[r2SCAN+U] KCdPuCl6 [P-31c]: field gradient Vzz (Cl) = -5.74 ×10²¹ V/m², field gradient's asymmetry (Cl) = 0.64, quadrupole coupling size (Cl) = 11.3 MHz, highest NQR line (Cl) = 6.04 MHz
[DFT (r2SCAN)] CaCoHf2N4 [Cmcm, no. 63]: formation energy = -1.4 eV/atom
[DFT (r2SCAN)] Zr6NiC4 [Cmcm, no. 63]: electrons per atom (filled shells, Zr 4d) = 2.9, band centre from the Fermi level (filled shells, Zr 4d) = -2.52 eV, electrons per atom (filled shells, Ni 3d) = 8.8, band centre from the Fermi level (filled shells, Ni 3d) = -2.25 eV, electrons per atom (filled shells, C 2p) = 3.3, band centre from the Fermi level (filled shells, C 2p) = -2.76 eV
[DFT (r2SCAN)] Co2Ni3Rh2 [C2/m, no. 12]: site moments (Co) = 2.14 μB, site moments (Rh) = 0.77 μB
[DFT (r2SCAN)] Hf4O [Fdd2]: electrons per atom (filled shells, Hf 5d) = 2.9, band centre from the Fermi level (filled shells, Hf 5d) = -1.86 eV, electrons per atom (filled shells, O 2p) = 4.8, band centre from the Fermi level (filled shells, O 2p) = -7.64 eV
[DFT (r2SCAN)] Ag7Al2 [P-3m1, no. 164]: interband ε2 (0.5 eV) = 27, interband ε2 (0.75 eV) = 18, interband ε2 (1 eV) = 5.7, interband ε2 (1.25 eV) = 2.8, interband ε2 (1.5 eV) = 1.6, interband ε2 (2 eV) = 0.72
[r2SCAN+rVV10] La6RhSe3S2 [C2/m, no. 12]: elastic constant (C44) = 65.2 GPa, elastic constant (C55) = 28.1 GPa, elastic constant (C66) = 28.9 GPa, elastic constant (C15) = 7.9 GPa, elastic constant (C25) = -7.4 GPa, elastic constant (C35) = -5.7 GPa
[DFT (r2SCAN)] Na2Tl2OsO6 [C2/m, no. 12]: electrons per atom (filled shells, Tl 6s) = 1.6, band centre from the valence band top (filled shells, Tl 6s) = -4.18 eV, electrons per atom (filled shells, Tl 6p) = 0.7, band centre from the valence band top (filled shells, Tl 6p) = -3.98 eV, electrons per atom (filled shells, Os 5d) = 4.7, band centre from the valence band top (filled shells, Os 5d) = -6.40 eV
[DFT (r2SCAN)] Zr3Fe [C2/m, no. 12]: absorption of a small sphere in water (400 to 700 nm) = 13 μm²/μm³, absorption of a small sphere in water (700 to 1350 nm) = 4.3 μm²/μm³
[r2SCAN+U] CoPO4 [P21/c, no. 14]: hole mass (along b) = 5.1 m_e, hole mass (at 6° from a) = 22 m_e
[r2SCAN+U] DyNi(SO4)(OH)3 [Pnma, no. 62]: shear modulus = 42.4 GPa, Young's modulus = 109 GPa, Poisson ratio = 0.28, density = 4.73 g/cm³, hydrostatic bulk modulus = 82.4 GPa, universal anisotropy index = 0.12
[DFT (r2SCAN)] La5Rh2O12 [C2/m, no. 12]: energy above hull = 0.0 meV/atom, cohesive energy = 6.19 eV/atom, density = 6.26 g/cm³